First-principles data

optPBE-vdW gives monoclinic Ca<sub>2</sub>Mg<sub>25</sub>Ru<sub>9</sub>Sc<sub>18</sub> [Pm, no. 6] (far pair) (remark: doubtful: it includes the strain energy of another functional's geometry) an energy of the pair relative to the two isolated defects of 0.182 eV.
DFT (PBEsol) predicts that orthorhombic Ag<sub>2</sub>AlSc<sub>2</sub> (110) [Cmmm, no. 65] (4.2 Å film) has a surface energy per unit area of 1.40 J/m^2.
DFT (PBEsol) predicts that the (001) surface of Ti2AlO5 [Cmcm] (9.7 Å film) has a surface energy per unit area of 1.54 J/m^2.
HISS gives the (100) surface of Cs4RuO4 [I4/m] (4.3 Å film) (remark: not the ground state) a maximum site-projected spin moment of 1.198 Bohr magnetons.